trigonal RuPd (P-3m1, trigonal) by HSE (remark: doubtful: it includes the strain energy of another functional's geometry) -> formation energy per atom 0.06 eV atom⁻¹